Crystal, Case, Theory, Remark, Energy change on moving the solute from its most stable bulk Rh site to the most stable segregation site (negative if bound) [eV]
Ni-doped Σ9 (114)[1-10] symmetric tilt grain boundary in fcc Rh, 0.82 solutes per nm² of boundary, RPBE, the same calculation in r2SCAN missed its lab check, -0.21